According to PBEsol, cobalt at the Σ3 (111) coherent twin boundary with a [1$\bar{1}$0] tilt axis in fcc copper (solute coverage of 1.51 nm⁻²) (remark: the same calculation in r2SCAN missed its lab check; the solute's site lies off the boundary plane) has a lowest segregation energy E$_{seg}$,min with respect to the most stable solute site in bulk Cu (negative if bound) of 0.03 eV.